Simulation summary

r2SCAN run on Al (aluminum) [Fm-3m, #225], Cr substituting for Al at the (111) coherent twin boundary finished: magnetic moment of Cr at the site nearest the fault plane = 2.95 μ_B, magnetic moment of Cr far from the fault = 2.93 μ_B
r2SCAN run on IrAl [Pm-3m, #221], Cr_Ir at the (110) APB, with a shift of 1/2[1-11], after sliding sideways from the ideal structure finished: magnetic moment of Cr at the site nearest the fault plane = 3.35 μ_B, magnetic moment of Cr far from the fault = 2.89 μ_B